DFT results

formula & theory & remark & bond dissociation enthalpy at 298 K [kJ/mol] & reaction entropy at 298 K and 1 bar [J/(mol K)] \\
\hline
the gas-phase reaction Sn(NEt2)2 → Sn(NEt2) + NEt2 & PBE0-D3(BJ) & not checked against measurements & 228.9 & 197 \\